DFT results

According to r2SCAN, α-stannous pyrophosphate (remark: the crystal is unstable) has a decomposition energy per O2 released of 6.37 eV per molecule. According to r2SCAN, monoclinic BaBi2O4 (C2/m) has a decomposition energy per O2 released of 4.55 eV per molecule and a mass of O2 liberated in step 1 per unit mass of starting material of 3.9 %. At the r2SCAN level, cubic perovskite strontium ferrate(IV) (species: O2) shows a decomposition energy per O2 released of 2.04 eV per molecule and a mass of O2 liberated in step 1 per unit mass of starting material of 2.1 %. According to r2SCAN, tetragonal CuORb (I4/mmm) has a decomposition energy per O2 released of 5.45 eV per molecule and a mass of O2 liberated in step 1 per unit mass of starting material of 3.2 %.